DFT results

1. clean Ru(0001), surface Ru atom (bonded to H and 9 Ru; level with the adsorbate-free surface's top heavy atom; one of 3 alike) beside the adsorbed product of the step Pt(MeCp)Me3 → C9H15Pt* + H* (Pt(MeCp)Me3 dissociates at a C-H bond of the ring's methyl), adsorbed at a surface density of 0.99 × 10¹⁴ per cm²: r²SCAN+rVV10 (remark: the product may have lower forms) interatomic distance between bonded Ru and H atoms 1.91 angstrom, smallest bonded Ru–Ru distance 2.57 angstrom, upper end of the Ru–Ru bond-length range 2.73 angstrom